1. HfSSe (S-Hf-Se from the bottom) on SnS$_{2}$ bilayer with both layers on AbC sites, stacking listed bottom to top, anions in uppercase, layers strained to a common in-plane lattice constant: HSE06-D3(BJ) on r²SCAN+rVV10 geometries (remark: not checked against measurements) electrostatic potential offset between vacuum plateaus (top minus bottom) 5.4 mV
2. B3-type Al$_{0.75}$Sc$_{0.25}$N with cation-site occupancies of 4.17% Mg and 4.17% Si, 0 GPa, Al$_{32}$Sc$_{12}$Si$_{2}$Mg$_{2}$N$_{48}$ quasirandom supercell, single configuration: r²SCAN+rVV10 mean Bader charge on Al atoms 2.48 e, mean Bader charge on Sc atoms 1.86 e, mean Bader charge on Mg atoms 1.69 e, mean Bader charge on Si atoms 3.12 e, mean Bader charge on N atoms -2.32 e
3. a (100) superlattice of rutile TiO2 and SnO2, 7 and 1 cation planes in turn, stress-free, space group P2/m, the ideal rutile cell's axes, single domain at 0 K and fixed strain: DFT (LDA) (remark: the same calculation in r2SCAN+rVV10 missed its lab check; the rutile cell can't hold a distortion that may lower it; functionals disagree on whether it's polar; undoped rutile TiO2 comes out much too soft) dielectric constant κ normal to the layers, averaged over the field range ±1 MV/cm 67.7, induced polarization P$_{ind}$ (1 MV/cm, E ⊥ layers) 5.90 μC/cm2, energy storage density (ESD) for a cross-plane field of 1 MV/cm 2.96 J/cm³
4. Ti$_{2}$CN (space group I4$_{1}$/amd, #141), bound B–vacancy pair, with the vacancy on the C site,, B coordinated by 6 Ti: PBEsol on rescaled r²SCAN geometries (remark: not checked against measurements; the lone vacancy reconstructs, with one N atom moved from its own site to a site of C) interstitial B–vacancy binding energy without zero-point correction (positive = attractive) 3.25 eV, energy released when the vacancy captures an interstitial B atom (positive if exothermic, with r²SCAN zero-point correction) 3.27 eV
5. clean (101) face of TiO$_{2}$ in the anatase structure, surface Ti atom (bonded to 5 O, and to Cl of the adsorbate; 0.8 Å below the adsorbate-free surface's top heavy atom; one of 2 alike) beside intact adsorbed SiHCl3, at a coverage of 0.86/nm²: r²SCAN ΔSCF on r²SCAN+rVV10 geometries (remark: its lab check passed, but had no case like this; at best metastable, as a reacted form is lower; less sure for a transition metal in a compound) XPS chemical shift of Ti 2p3/2 from the substrate component -0.11 eV, Ti 2p3/2 CLS in the initial-state approximation, relative to the substrate peak -0.33 eV, Ti 2p3/2 final-state shift vs. the substrate line 0.22 eV
6. Ta$_{2}$O$_{5}$ (amorphous), one Kr atom, at rest in the deepest energy well of a single cell, centered 2.49 Å from the closest atom of the undisturbed matrix, with a closest contact of 2.79 Å between Kr and O: r²SCAN+rVV10 (remark: a learned potential made the glass) net atomic charge on Kr (Bader) 0.01 e, displacement of the most displaced atom of the amorphous host 0.32 Å, glass deformation energy E$_{def}$ 0.26 eV
7. amorphous gallium zinc oxide (1:1 Ga:Zn) with one O replaced by F, O site originally coordinated by two Ga (1.86, 1.87 Å) and one Zn (1.93 Å), Fermi level at the CBM, referenced to ½F$_{2}$ and ½O$_{2}$: DD-PBE0 (remark: a learned potential made the glass; not checked against measurements; one site in one model; includes a lasting rearrangement of the glass) defect formation energy, q = -1 -0.99 eV
8. W(CO)$_{6}$ adsorbed on α-cristobalite SiO$_{2}$(101) with 4.9 Si-CH$_{3}$ per nm², molecular adsorption, coverage 0.61 nm⁻²: r²SCAN+rVV10 total Bader charge summed over the adsorbate atoms, net of nuclear charge -0.02 e, adsorption-induced vacuum level shift 0.09 eV
9. reaction Mo((CH3)3CN)2(N(CH3)2)2* + H* → Mo((CH3)3CN)2(N(CH3)2)* + HN(CH3)2* on Si-terminated Mo5Si3(110): r²SCAN+rVV10//rev-vdW-DF2 (remark: the same calculation in rev-vdW-DF2 missed its lab check; the saddle is only one stage's, and another may be higher; DFT didn't follow the whole path) transition-state energy relative to the separately adsorbed reactants 1.66 eV
10. vapor-phase protonolysis of Al(CH$_{3}$CH(CH$_{3}$)O)(CH$_{3}$)$_{2}$ with CH$_{3}$SH, yielding Al(CH$_{3}$CH(CH$_{3}$)O)(CH$_{3}$S)(CH$_{3}$) + CH$_{4}$: transition-state theory with Eckart tunneling on PW6B95-D3(BJ)//ωB97X-D3(BJ) (remark: the same calculation in ωB97M-V missed its lab check on rates) log10 of the high-pressure-limit rate constant (cm³ molecule⁻¹ s⁻¹) at 100 °C -18.5, log10 of the high-pressure-limit rate constant (cm³ molecule⁻¹ s⁻¹) at 200 °C -17.9, log10 of the high-pressure-limit rate constant (cm³ molecule⁻¹ s⁻¹) at 300 °C -17.5, log10 of the high-pressure-limit rate constant (cm³ molecule⁻¹ s⁻¹) at 400 °C -17.1
11. W-doped Zn$_{2}$SnO$_{4}$ (P$_{4122}$), 6.25% W_Zn, 1.5×10²¹ cm⁻³, periodic neutral impurity centers of point group 2, first coordination shell of 6 O, pristine r2SCAN lattice vectors, non-SOC calculation: HSE06 on r²SCAN geometries (remark: this method missed its lab check) Fermi energy measured from the top of the valence band 4.550 eV, blue shift of the absorption edge 1.308 eV, electron effective mass from the plasma frequency 0.455 m_e, bare free-carrier plasmon energy 2.16 eV
12. ordered Mg$_{0.75}$Cd$_{0.25}$Te (space group P$\bar{4}$3m, #215), interstitial ruthenium atom ($\mathrm{Ru_{i}}$), alloy with ordered site occupancies: r²SCAN+rVV10 with HSE06 band edges (remark: a lower state may be missing; such peaks were too low in GaN) free-to-bound emission peak (radiative hole capture, initial q = 0) 1.05 eV